Calculated properties

Within PBEsol, In2Au4MgCa [C2/m] is found to have a lattice parameter a of 8.205 Å, a cell length b of 4.742 Å, a unit-cell edge length c of 8.492 Å, a D_calc of 11.44 g/cm3, an average nearest-neighbor distance of 2.828 Å and a mean bond length at the Au site for 11-fold coordination of 3.039 Å. Al2Ga5N5P2 [Cm] was studied in r2SCAN, where its lattice parameter a equals 24.08 Å, its cell length b equals 3.355 Å, its unit-cell edge length c equals 4.712 Å, its D_calc equals 4.751 g/cm3, its average nearest-neighbor distance equals 1.987 Å and its interaxial angle β in the conventional cell equals 101.0 °. Within r2SCAN, Sn5AgAu6 [Pm] is found to have a lattice parameter a of 4.248 Å, a cell length b of 5.663 Å and a unit-cell edge length c of 11.39 Å. Within r2SCAN, Zn3Hg2Cd2Te7 [Cm] is found to have a lattice parameter a of 7.796 Å, a cell length b of 4.500 Å and a unit-cell edge length c of 25.98 Å. A 2D sheet of ScTe3 was studied in r2SCAN, where its lattice parameter a equals 4.258 Å and its vertical height h between the lowest and highest atoms equals 8.722 Å. Ti2AlN [P63/mmc] was studied in r2SCAN, where its lattice parameter a equals 2.978 Å and its unit-cell edge length c equals 13.61 Å. Experimentally, it has a = 2.98, c = 13.61 Å (MAX phase). Within r2SCAN, Co substituting for Ni in Mn4NiAuN2 [P-6m2] (1 in 4) is found to have a lattice parameter a of 2.856 Å, a unit-cell edge length c of 12.87 Å, a mean dopant–neighbour distance over the 12 closest atoms of 2.687 Å and a lattice volume change on a per-atom basis of -0.025 %. Fe3MnSi8 [P4/mmm] was studied in PBEsol, where its lattice parameter a equals 2.688 Å and its unit-cell edge length c equals 20.44 Å. Mg incorporated on the Mn sublattice in BiMnO4 [Cmmm] (1 of 4 replaced) was studied in r2SCAN, where its lattice parameter a equals 6.639 Å, its cell length b equals 6.579 Å, its unit-cell edge length c equals 3.253 Å, its mean dopant–neighbour distance over the 6 closest atoms equals 2.083 Å and its lattice volume change on a per-atom basis equals -1.012 %. Within HSE06, CaO3 [Aea2] is found to have a lattice parameter a of 5.788 Å, a cell length b of 6.053 Å, a unit-cell edge length c of 5.611 Å, a D_calc of 2.976 g/cm3, an average nearest-neighbor distance of 1.670 Å and a mean bond length at the Ca site for 12-fold coordination of 2.659 Å. Within PBEsol, In incorporated on the Sn sublattice in SnAgMn2Se4 [I-42m] (1 of 4 replaced) is found to have a lattice parameter a of 5.856 Å, a unit-cell edge length c of 11.82 Å, a mean dopant–neighbour distance over the 4 closest atoms of 2.603 Å and a lattice volume change on a per-atom basis of -0.434 %. Within r2SCAN, Ga incorporated on the Al sublattice (site 1 of 2) in Al3ZnNi4 [P4/mmm] (1 of 12 replaced) is found to have a lattice parameter a of 2.866 Å, a unit-cell edge length c of 11.39 Å, a mean dopant–neighbour distance over the 8 closest atoms of 2.481 Å and a lattice volume change on a per-atom basis of 0.068 %. Within r2SCAN, Ta2WSi2 [P4/mbm] is found to have a lattice parameter a of 6.545 Å and a unit-cell edge length c of 3.537 Å. GaCo2Fe [P4/mmm] was studied in r2SCAN, where its lattice parameter a equals 3.984 Å and its unit-cell edge length c equals 2.893 Å. Within r2SCAN, Al substituting for Si in LaMn2BSi2 [P4/mmm] (1 in 8) is found to have a lattice parameter a of 3.997 Å, a unit-cell edge length c of 5.562 Å, a mean dopant–neighbour distance over the 6 closest atoms of 2.579 Å and a lattice volume change on a per-atom basis of 1.280 %. Within r2SCAN, WMo [Fd-3m] is found to have a lattice parameter a of 6.321 Å, a D_calc of 14.72 g/cm3, an average nearest-neighbor distance of 2.737 Å and a shortest interatomic distance d_min of 2.737 Å.